Computed values

## Ag2 Ga1 La3 Ni1 Sn2 (space group Amm2, No. 38)
r2SCAN results
Ga–neighbour distance averaged over the 12 closest atoms: 3.160 Å

## Ag8 Ga3 (space group C2/m, No. 12)
r2SCAN results
Ga–neighbour distance averaged over the 12 closest atoms: 2.882 Å